First-principles data

According to MACE-MPA-0 (machine-learned potential), wurtzite CdO [P6₃mc, #186] (+1% uniaxial deformation along [11̄00]) has a lowest zone-centre optic mode frequency (negative when imaginary) of 55.77 cm⁻¹. At the r2SCAN level, Ru₂RhAl₃ [Cmmm, #65] shows a lowest zone-centre optic mode frequency (negative when imaginary) of 132.4 cm⁻¹. At the LDA level, hexagonal close-packed Ru (+3% uniaxial deformation along [112̄0]) shows a lowest zone-centre optic mode frequency (negative when imaginary) of 199.3 cm⁻¹. At the HSE06 level, Ta₃Ti₂W [Cmmm, #65] shows a lowest zone-centre optic mode frequency (negative when imaginary) of 77.16 cm⁻¹. According to PBEsol, HfNbBN [R3m, #160] has a lowest zone-centre optic mode frequency (negative when imaginary) of 143.8 cm⁻¹, a phonon-limited in-plane resistivity ρab at 300 K of 27.43 μΩ·cm, a ρph(300 K) along c of 25.41 μΩ·cm, a λ of 0.682 and an electron mean free path (EMFP) at 300 K of 4.191 nm. According to rVV10, Na₂HOCl [P4mm, #99] has a lowest zone-centre optic mode frequency (negative when imaginary) of 84.05 cm⁻¹. At the MACE-MPA-0 (machine-learned potential) level, Ba₃Ca₃Bi₂SbH₃ [R32, #155] (at 4 gigapascals) shows a lowest zone-centre optic mode frequency (negative when imaginary) of 36.57 cm⁻¹. According to PBEsol, TiTaGaC [P3̄m1, #164] has a lowest zone-centre optic mode frequency (negative when imaginary) of 77.97 cm⁻¹. At the EAM (force field) level, TiNiCu₂ [P4/nmm, #129] (remark: doubtful: it relaxed to a cell whose proportions differ from the given one's by over 8%) shows a lowest zone-centre optic mode frequency (negative when imaginary) of 91.85 cm⁻¹. According to PET-OMat-S (machine-learned potential), ZrCdNAs [R3̄m, #166] has a lowest zone-centre optic mode frequency (negative when imaginary) of 66.62 cm⁻¹. According to LDA, GaSeI [C2/m, #12] has a lowest zone-centre optic mode frequency (negative when imaginary) of 29.77 cm⁻¹. At the PBEsol level, ordered CuIn₀.₅Ga₀.₅SeS [Fmm2, #42] (-0.75% uniaxial deformation along [010]) shows a lowest zone-centre optic mode frequency (negative when imaginary) of 58.44 cm⁻¹.